Simulation summary

r2SCAN+rVV10 predicts that SbPS4 [P-1, #2] has an enthalpy of formation of -0.32 eV per atom.
DFT (r2SCAN) gives palladium tantalum nitride (Pd2Ta5N4) [P63/mmc, #194] an enthalpy of formation of -1.01 eV per atom.